Computed values

1. melt-quenched amorphous InGaZnO4 (quench rate 270 K/ps), O atom (bonded to 2 Ga and 1 Zn; 3.79 Å from the defect) at interstitial H (charge -1; as H on metal; nearest metals Zn at 1.7 Å, In at 1.8 Å, Ga at 3.0 Å, Zn at 3.0 Å and Ga at 3.5 Å): DFT (r2SCAN) (remark: not checked against measurements; a learned potential made the glass; usually not the lowest form at this charge; without the cell's charged background, about 0.2 eV higher per unit of positive charge; with the core hole its sign may differ) initial-state oxygen 1s core-electron binding energy minus its mean value in the film without defects 0.50 eV, initial-state oxygen 1s core-electron binding energy minus that of the same atom without the defect -0.08 eV